quadruple perovskite Fe4Cu3CdO12, neutral Fe vacancy, 40-atom cell
functional: DFT (PBEsol)
density of electronic states g(E) within roughly 0.4 eV on either side of the Fermi level: 0.433 states/eV per atom
spin polarization P close to the Fermi level: -25.94 %
net μ_spin per cell: 13.47 μ_B
largest local spin magnetic moment μ_spin: 1.683 μ_B

NbCrMo4 (space group P2/m)
functional: r2SCAN meta-GGA
density of electronic states g(E) within roughly 0.4 eV on either side of the Fermi level: 0.573 states/eV per atom
G_VRH: 109.6 GPa
Young's modulus (Voigt–Reuss–Hill average): 286.8 GPa
VRH Poisson's ratio: 0.308
polycrystalline longitudinal elastic wave velocity v_l: 6.431 km/s
transverse wave speed c_T in a polycrystalline solid: 3.387 km/s

HfZr3Sb2P2 (space group P3m1), (11-20) surface plane, 5.7 Å film
functional: DFT (PBEsol)
surface energy σ: 1.7 J/m²

In4GaP2As3 (space group C2)
functional: r2SCAN meta-GGA
minimum distance between any two atoms: 2.384 Å

SnSi3 (space group P3m1), neutral Sn vacancy (site 1 of 3), 36-atom cell, Si-rich
functional: SOGGA11
remark: doubtful: it includes the strain energy of another functional's geometry
ΔE_f: 2.1 eV

Sc3TaNb2C6 (space group C2/m), neutral C vacancy (site 2 of 2), 36-atom cell, from the pure elements
functional: HSE06 hybrid DFT
remark: doubtful: it includes the strain energy of another functional's geometry
ΔE_f: 0.6 eV

Rh2Co4Pt (space group R3m)
functional: r2SCAN meta-GGA
total magnetic moment per atom: 1.4 μB per atom

Mn2HfWO8 (space group Cmmm), S substituting for O (next to 2 Mn and 1 W), 1 in 16
functional: DFT (PBEsol)
remark: not the ground state
substitution energy: 3.3 eV

ZrSnS2Se2 (space group Cm), substitutional Ta on the Sn site (5-fold site), 1 in 4
functional: HSE06 hybrid DFT
remark: doubtful: it includes the strain energy of another functional's geometry
substitution energy: -1.9 eV

AgF (space group P63/mmc), (10-10) surface plane, 7.9 Å film
functional: DFT (PBEsol)
surface energy σ: 0.3 J/m²

YFeF6 (space group Fm-3m)
functional: r²SCAN+rVV10
formation enthalpy: -3.5 eV per atom

Al3NP2 (space group P3m1), neutral antisite P on the Al sublattice (site 2 of 6), 36-atom cell
functional: PBEsol+D3
calculated maximum bandgap in the neighbourhood of the Fermi energy: 0.438 eV
calculated HOMO-LUMO gap: 0.438 eV

Ca2Pd2Ga (space group C2/c), (100) surface plane, 9.5 Å film
functional: r2SCAN meta-GGA
work function φ: 3.1 eV

Pt4Cu5Al (space group P-1), (001) surface plane, 11.5 Å film
functional: HSEsol
density of electronic states g(E) within roughly 0.2 eV on either side of the Fermi level: 0.253 states/eV per atom

La2Cr4Si3GeC2 (space group I4mm)
functional: DFT (PBEsol)
excess enthalpy over a mechanical mixture of P4/mmm LaCr2Si2C and P4/mmm LaCr2Ge2C: -0.123 meV per atom
VRH Poisson's ratio: 0.196
polycrystalline longitudinal elastic wave velocity v_l: 7.057 km/s
transverse wave speed c_T in a polycrystalline solid: 4.338 km/s
Θ_D (elastic): 587.4 K

Li2PdBr6 (space group P-31m)
functional: HSE06+D3
calculated band gap: 2.2 eV

Cu2ZnSiS4 (space group Pmn21), substitutional I on the S site (site 1 of 3), 12.5% I
functional: r2SCAN meta-GGA
calculated maximum bandgap in the neighbourhood of the Fermi energy: 0.713 eV
calculated HOMO-LUMO gap: 0.149 eV
expt.: undoped Cu2ZnSiS4 (wurtz-stannite, Pmn21): band gap 2.97 eV (300 K, indirect)

Hf6PtP2 (space group P-62m), (10-10) surface plane, 19.0 Å film
functional: DFT (PBEsol)
work function φ: 3.9 eV

Y6Ga2Al (space group P-62m), (10-10) surface, 6.7 Å film
functional: HSE12s
work function φ: 2.9 eV

VRu3Ge2 (space group P4/mmm), (101) surface plane, 8.5 Å film
functional: DFT (PBEsol)
work function φ: 4.5 eV

V6CrOs5 (space group Immm)
functional: DFT (PBEsol)
compression modulus: 305 GPa

NaCrSe2 (space group P-3m1), substitutional Co on the Cr site, 1 in 9
functional: DFT-LDA
net μ_spin per cell: 24 μ_B
largest local spin magnetic moment μ_spin: 3.345 μ_B

ScTiCo8Au2 (space group P-4m2)
functional: DFT (PBEsol)
average volume per atom: 13 Å³/atom

Ti2VGe2 (space group P4/mbm), (101) surface plane, 10.8 Å film
functional: HSE06 hybrid DFT
calculated band gap: 0.0 eV